- In3GaO6 (Ia-3), no spin: DFT-r2SCAN ρ<sub>calc</sub> 6.91 g/cm³, cohesive energy per atom 4.58 eV/atom
- rhombohedral O16 Sn7 Ti1 (R-3): r2SCANh ρ<sub>calc</sub> 7.31 g/cm³, decomposition energy (negative if stable) 125 meV per atom
- MgZr3O (Cmcm): DFT-PBEsol ρ<sub>calc</sub> 5.78 g/cm³, decomposition energy (negative if stable) 83 meV per atom, electronic density of states at the Fermi level N(E<sub>F</sub>) 0.57 per eV per atom
- orthorhombic Au1 Gd1 (Cmcm): DFT-r2SCAN ρ<sub>calc</sub> 12.02 g/cm³, decomposition energy (negative if stable) -80 meV per atom, cohesive energy per atom 4.61 eV/atom, electronic density of states at the Fermi level N(E<sub>F</sub>) 0.62 per eV per atom
- Sm2MgPdO6 (P21/c): DFT-r2SCAN ρ<sub>calc</sub> 7.42 g/cm³, decomposition energy (negative if stable) -32 meV per atom
- hexagonal F1 In18 N18 Zr36 (P-6m2), no spin: DFT-r2SCAN ρ<sub>calc</sub> 7.38 g/cm³, cohesive energy per atom 5.83 eV/atom, electronic density of states at the Fermi level N(E<sub>F</sub>) 0.396 per eV per atom
- MgAuGa (P-62m): r2SCAN+rVV10 ρ<sub>calc</sub> 9.23 g/cm³, decomposition energy (negative if stable) -35 meV per atom, cohesive energy per atom 3.32 eV/atom, electronic density of states at the Fermi level N(E<sub>F</sub>) 0.26 per eV per atom
- Sm2CuAs3O (Pnma): DFT-r2SCAN ρ<sub>calc</sub> 7.34 g/cm³, decomposition energy (negative if stable) -7 meV per atom, electronic density of states at the Fermi level N(E<sub>F</sub>) 0.11 per eV per atom
- monoclinic ordered SnTe<sub>0.25</sub>Se<sub>0.75</sub> (Pm): r2SCAN+rVV10 ρ<sub>calc</sub> 6.07 g/cm³, decomposition energy (negative if stable) 15 meV per atom, cohesive energy per atom 3.45 eV/atom
- tetragonal La2 Mg1 O2 Se2 (P-4m2): DFT-r2SCAN ρ<sub>calc</sub> 5.34 g/cm³, decomposition energy (negative if stable) 53 meV per atom, cohesive energy per atom 5.75 eV/atom
- Mg4Hg11CrS16 (I-42m): r2SCAN+rVV10 ρ<sub>calc</sub> 6.11 g/cm³, decomposition energy (negative if stable) 96 meV per atom, cohesive energy per atom 2.71 eV/atom
- trigonal N1 Nb10 Si6 (P-31m): DFT-r2SCAN ρ<sub>calc</sub> 7.14 g/cm³, cohesive energy per atom 6.51 eV/atom, electronic density of states at the Fermi level N(E<sub>F</sub>) 0.569 per eV per atom
- Sc2SbO (Pmmn): DFT-r2SCAN ρ<sub>calc</sub> 5.24 g/cm³, decomposition energy (negative if stable) 45 meV per atom, cohesive energy per atom 5.51 eV/atom, electronic density of states at the Fermi level N(E<sub>F</sub>) 0.40 per eV per atom
- ZrTaC (Pnma): DFT-r2SCAN ρ<sub>calc</sub> 10.25 g/cm³, decomposition energy (negative if stable) 75 meV per atom, cohesive energy per atom 7.74 eV/atom, electronic density of states at the Fermi level N(E<sub>F</sub>) 0.48 per eV per atom
- orthorhombic Ge2 Zr1 (Fddd): DFT-r2SCAN ρ<sub>calc</sub> 7.23 g/cm³, decomposition energy (negative if stable) 91 meV per atom, cohesive energy per atom 5.01 eV/atom, electronic density of states at the Fermi level N(E<sub>F</sub>) 0.32 per eV per atom
- triclinic Ir1 Li2 O3 (P-1): DFT-r2SCAN ρ<sub>calc</sub> 7.88 g/cm³, decomposition energy (negative if stable) 9 meV per atom
- clinopyroxene ZnSiO<sub>3</sub>: DFT-r2SCAN ρ<sub>calc</sub> 4.24 g/cm³, decomposition energy (negative if stable) 28 meV per atom, cohesive energy per atom 5.40 eV/atom; vs measured: ZnSiO3 (ilmenite, R-3): density 5.253 g/cm³ (X-ray density, powder X-ray diffraction)
- monoclinic Ba1 Bi2 O4 (C2/m): DFT-r2SCAN ρ<sub>calc</sub> 6.82 g/cm³, decomposition energy (negative if stable) -29 meV per atom, cohesive energy per atom 4.40 eV/atom
- orthorhombic Al1 Na1 P2 S6 (Fdd2): DFT-r2SCAN ρ<sub>calc</sub> 2.14 g/cm³, decomposition energy (negative if stable) -34 meV per atom, cohesive energy per atom 3.69 eV/atom
- RuAuBe2 (Fm-3m): DFT-r2SCAN ρ<sub>calc</sub> 11.62 g/cm³, decomposition energy (negative if stable) 57 meV per atom, cohesive energy per atom 4.60 eV/atom, electronic density of states at the Fermi level N(E<sub>F</sub>) 0.25 per eV per atom
- rhombohedral Mo31 O48 Se1 (R3): r2SCAN+U ρ<sub>calc</sub> 6.56 g/cm³, decomposition energy (negative if stable) 60 meV per atom
- Ta2Nb3 (Fmmm): MS2 ρ<sub>calc</sub> 12.01 g/cm³, electronic density of states at the Fermi level N(E<sub>F</sub>) 1.38 per eV per atom
- tetragonal Dy2 Mg1 Si2 (P4/mbm): DFT-r2SCAN ρ<sub>calc</sub> 6.25 g/cm³, decomposition energy (negative if stable) -53 meV per atom, electronic density of states at the Fermi level N(E<sub>F</sub>) 0.29 per eV per atom
- Ca4TiSn3Si4O20 (P-1): r2SCAN+rVV10 ρ<sub>calc</sub> 4.33 g/cm³, decomposition energy (negative if stable) 1 meV per atom, cohesive energy per atom 6.09 eV/atom